{"compound": "SiO2(101) (α-cristobalite) with a trimethylsilyl (TMS) coverage of 2.4 nm⁻², bound through O, and an OH coverage of 2.4 nm⁻²", "system": "etch step (*O)Si(CH3)3 + HF(g) + NH3(g) → (*O)SiF(CH3)2 + CH4(g) + NH3(g) (HF replacing CH3, with NH3 as the proton's relay), periodic surface cell, 1.63 nm² in area", "method": "rev-vdW-DF2//r²SCAN+rVV10", "remark": "not checked against measurements; a proton is already shared or passed in the adsorbed state", "pre-reaction coadsorption energy of both molecules, negative when bound [eV]": -1.48}